Calculated properties

When a (001)-oriented surface of hafnium germanide (Hf7Ge8) in #4 (slab: large) is calculated with the study of adsorption in HSE06+D4 (starting from r²SCAN's structures), the HSE06-D4 E_ad of H is -0.57 eV. We ran the study of adsorption in HSE06+D4 (starting from r²SCAN's structures) on a (110)-oriented surface of CaCu3Al2 intermetallic in #65 and found that its HSE06-D4 E_ad of H is -0.28 eV, its HSE06-D4 E_ad of N is -0.96 eV and its difference in adsorption energies ΔE_ads(H) − ΔE_ads(N) from D4-corrected HSE06 is 0.67 eV.